First-principles data

WC gives AgCu3Mg2 (space group R-3m) (remark: doubtful: the cell and its end members may not have kept one structure) an excess enthalpy over a mechanical mixture of Fd-3m MgCu2 and Fd-3m MgAg2 of 28.39 meV atom⁻¹.